We ran GGA-PBE on WCu (R-3m) and found that its cell volume per atom is 14.5 Å3/atom.
When HgCdSeTe (P4/mmm) is calculated with GGA-PBEsol, the cell volume per atom is 24.8 Å3/atom.
We ran CHGNet 0.3.0 (machine-learned potential) on CdZn3Te4 (P3m1) (biaxially strained by -1.2% in the (0001) plane) and found that its cell volume per atom is 30.8 Å3/atom.
We ran GGA-PBE on CsCl-type lithium auride (Pm-3m) and found that its cell volume per atom is 15.1 Å3/atom.